Computed values

bare Cu(111) surface, surface Cu atom (bonded to H and 9 Cu, and to Ge of the adsorbate; 0.1 Å above the adsorbate-free surface's top heavy atom; one of 2 alike) beside the adsorbed product of the step GeH4 → GeH3* + H*, coverage 1.14 per nm²; RPBE ΔSCF on r²SCAN+rVV10 geometries (remark: its lab check passed, but had no case like this; the product may have lower forms); core-level Cu 2p3/2 binding energy (from the Fermi level, calibrated to one measured line) 932.84 eV; core-level Cu 2p3/2 binding-energy shift (relative to the substrate's own line) 0.03 eV